Computed values

formula	symmetry	theory	result
Al9 Ba3 Pd2	Immm, orthorhombic	r2SCAN meta-GGA	plasma frequency 3.30 eV; rms Fermi velocity 5.01 ×10⁵ m/s; resistivity times mean free path 24.5 ×10⁻¹⁶ Ω m²; lowest plasma frequency 2.96 eV; highest plasma frequency 3.64 eV; resistivity times mean free path along best axis 21.3 ×10⁻¹⁶ Ω m²
LaNiPdSbAs	P4/nmm	r2SCAN meta-GGA	interband ε2 (3 eV) 11; interband ε2 (5 eV) 7.4
Ca1 Ni2 Pt1	R3̄m, rhombohedral	r2SCAN meta-GGA	volume 15.6 Å³ per atom
Ce4 Pt3 Ru1	Pmm2, orthorhombic	r2SCAN meta-GGA	resistivity times mean free path along worst axis 21.4 ×10⁻¹⁶ Ω m²; spin polarisation of current -43 %
Cs3 F7 Pu1	Cm, monoclinic	r2SCAN meta-GGA	energy above hull 0.0 meV/atom; cohesive energy 4.49 eV/atom; density 4.81 g/cm³; formation energy with spin-orbit coupling -3.460 eV/atom
Sr3Rh2Sn4	C2/m	r2SCAN meta-GGA	shear modulus 26.4 GPa; Young's modulus 68.1 GPa; Poisson ratio 0.29; density 6.37 g/cm³; hydrostatic bulk modulus 52.3 GPa; universal anisotropy index 0.77
Bi1 Co1 F6 Rb1	P3, trigonal	r2SCAN+U	nearest neighbours (Co–F) 2.02 Å; nearest neighbours (Bi–F) 2.20 Å; nearest neighbours (Rb–F) 2.75 Å
Al6 Cu4 La1	P6̄m2, hexagonal	r2SCAN meta-GGA	interband ε2 (3 eV) 18; interband ε2 (5 eV) 6.5
BaCm(PO₄)₂	C2/c, monoclinic	r2SCAN meta-GGA	mean Bader basin volume (Ba) 23.9 Å³; mean Bader basin volume (Cm) 15.3 Å³; mean Bader basin volume (P) 2.7 Å³; mean Bader basin volume (O) 14.2 Å³
Ag6 Ga2 Sn1	C2/c, monoclinic	r2SCAN meta-GGA	plasma frequency 5.07 eV; rms Fermi velocity 8.17 ×10⁵ m/s; resistivity times mean free path 16.7 ×10⁻¹⁶ Ω m²; lowest plasma frequency 4.36 eV; highest plasma frequency 5.76 eV; resistivity times mean free path along best axis 13.9 ×10⁻¹⁶ Ω m²
In1 Lu1 Sc1	P6₃/mmc, hexagonal	r2SCAN meta-GGA	reflectance (450 nm) 44 %; reflectance (550 nm) 50 %; reflectance (633 nm) 55 %; reflectance (650 nm) 56 %
Ag1 Sr4 Zn2	I4/mmm, tetragonal	r2SCAN meta-GGA	formation energy -0.12 eV per atom
C₉H₉BrCuN₅	P1̄, triclinic	r2SCAN + SOC	valence spin splitting 0.00 meV; valence spin splitting coefficient α 0.00 eV Å; conduction spin splitting 0.00 meV; conduction spin splitting coefficient α 0.00 eV Å
C8H22CeCl3O3	P-1	r2SCAN+rVV10	mean Bader charge (Ce) 2.19 e; mean Bader charge (H) 0.13 e; mean Bader charge (C) 0.11 e; mean Bader charge (O) -1.21 e; mean Bader charge (Cl) -0.73 e
Ca3 Lu1 Sb3	Cc, monoclinic	r2SCAN+rVV10	band centre from the valence band top (filled shells, Sb 5p) -2.11 eV
Ba2 O4 Pt1	I4/mmm, tetragonal	r2SCAN meta-GGA	unscreened plasma energy of free electrons 2.86 eV; least unscreened plasma energy over polarisations 0.33 eV; lowest plasmon 2.45 eV; interband onset 1.09 eV; width of clear window above plasmon 0.00 eV; sunlight absorbed by an opaque piece 71 %